crystal	space group	case	theory	remark	result	experiment
bismuth niobate (BiNbO₄)	C2/c	-	LDA	-	hole conductivity effective mass (directional harmonic mean) 0.711 m0	-
Ba₂PbS₃	P3̄m1	-	HSE06	doubtful: it includes the strain energy of another functional's geometry	enthalpy of formation -1.70 eV atom⁻¹	-
Sn2Ge5C	Cmm2	+1.6% biaxial strain in the (100) plane	PBEsol	-	lowest optical-branch frequency at the BZ center (negative for an imaginary mode) 55.77 cm⁻¹	-
Sc₄P₃S	Pm3̄m	-	PET-OMAD-S (machine-learned potential)	-	speed of sound (shear waves, polycrystal) 4.278 km s⁻¹; Debye temperature from elastic wave velocities 540.8 K	-
La2LiZnSi2	P-6m2	-	PBEsol	-	cell volume per atom 21.7 Å3/atom	-
Ba3MoO6	C2/m	-	r2SCAN	-	static dielectric constant ε0 36.5	-
AuCuIn4	P4/mmm	+0.5% biaxial strain in the (110) plane	r2SCAN	-	lowest optical-branch frequency at the BZ center (negative for an imaginary mode) 66.18 cm⁻¹	-
ordered Sc₀.₂₅In₀.₅Al₀.₂₅N	R3m	+2% (0001) biaxial strain, out-of-plane dimension fixed	HSE06	-	calculated bandgap 2.52 eV	-
rhombohedral nickel carbide	-	ε_biax = +1.2% in the (0001) plane	PBEsol	-	density of states within about 0.2 eV of the Fermi energy 0.649 states/eV per atom; energy difference ΔE with respect to the unstrained lattice 2.441 meV atom⁻¹; average in-plane normal stress (+ tensile, − compressive) 3.425 GPa	-
LiO₂Cl	Cmcm	-	SevenNet-l3i5 (machine-learned potential)	-	lowest optical-branch frequency at the BZ center (negative for an imaginary mode) 46.10 cm⁻¹	-
ordered Sn₀.₂₅Ge₀.₅Si₀.₂₅O₂	P2/m	-	HSE06	-	calculated bandgap 3.90 eV	-
ordered CdSe₀.₆Te₀.₄	Imm2	ε_biax = -1.6% in the (010) plane	bond-order (force field)	-	cell volume per atom 29.4 Å3/atom	-
BeHg2ZnTe4	R3m	-	PBEsol	-	incompressibility 46 GPa	-
Ge₆SSeTe₄	P3m1	ε_biax = -1% in the (0001) plane	LC-ωPBE	-	calculated minimum direct band gap 3.823 eV	-
CoNi₂In₂	P3m1	-	PBEsol	-	net magnetic moment μ 0.23 μB/atom	-
Mn2Fe2HfZrSi4	C222	-	r2SCAN	-	lattice parameter a 5.211 Å; cell length b 10.51 Å; unit cell dimension c 5.213 Å; calculated density 7.019 g/cc; mean nearest-neighbour distance 2.435 Å; min. Si–1NN distance 2.299 Å	-
Mo2GaC	R3m	-	LDA	doubtful: it includes the strain energy of another functional's geometry	enthalpy of formation -0.18 eV atom⁻¹	-
ordered Ga₀.₅Al₀.₅Sb	Pmm2	-	LDA	doubtful: it includes the strain energy of another functional's geometry	enthalpy of formation -0.12 eV atom⁻¹	-
NiPtSb2	P-3m1	-	PBEsol	-	Debye temperature from elastic wave velocities 254.4 K	-
ordered Sn₀.₁₂₅Si₀.₈₇₅	P3m1	ε_biax = +3.6% in the (0001) plane	GFN1-xTB (tight binding)	-	calculated bandgap 0.19 eV	-
LaScNi₂Sn₂	P3̄m1	under an applied pressure of 3 GPa	PET-OMAD-S (machine-learned potential)	-	cell volume per atom 19.7 Å3/atom	-
Ti₂Rh	I4/mmm	ε_biax = -1.2% in the (001) plane	r2SCAN	without LO-TO splitting	maximum zone-center phonon frequency (no LO-TO splitting) 353 cm⁻¹	-
Ca₄Cu	Pm3̄m	-	LDA	-	cell volume per atom 33.3 Å3/atom	-
SrAuGa₂Sn	Imm2	-	r2SCAN	-	density of states within about 0.2 eV of the Fermi energy 0.277 states/eV per atom; unscreened plasma energy averaged over polarisation directions 4.673 eV; directionally averaged resistivity–mean free path product 19.34 10⁻¹⁶ Ω m²	-
ordered In₀.₈Al₀.₂P₀.₂As₀.₈	Imm2	under an applied pressure of 4.5 GPa	evGW@r2SCAN	-	calculated minimum direct band gap 1.405 eV	-
rutile SnO2	P42/mnm	-	GLLB-SC	-	calculated bandgap 3.10 eV	band gap 3.7 eV (n-type)
CaIrPtSi₂	I4̄m2	-	LDA (VWN)	-	density of states within about 0.2 eV of the Fermi energy 0.390 states/eV per atom	-
Ta₃WCo₂	Fmm2	-	r2SCAN	-	lowest optical-branch frequency at the BZ center (negative for an imaginary mode) 89.60 cm⁻¹	-
AgInTe2	P-4m2	-	r2SCAN	-	calculated density 5.825 g/cc; mean nearest-neighbour distance 2.796 Å; lattice parameter a 4.549 Å; unit cell dimension c 6.582 Å; shortest interatomic distance involving Ag 2.784 Å	AgInTe2 (chalcopyrite, I-42d): density 6.12 g/cm³ (X-ray)
ScTiRe₄	F4̄3m	-	PBEsol	-	lowest optical-branch frequency at the BZ center (negative for an imaginary mode) 118.8 cm⁻¹	-
Cs₂LiTlCl₆	Fm3̄m	-	HSEsol+SOC	-	calculated minimum direct band gap 2.749 eV	-
Na₂GeBr₂Cl₂	Cmmm	+3% [010] uniaxial strain, lateral dimensions fixed	r2SCAN	-	energy difference ΔE with respect to the unstrained lattice 2.531 meV atom⁻¹; σ (uniaxial, tension positive) 0.958 GPa	-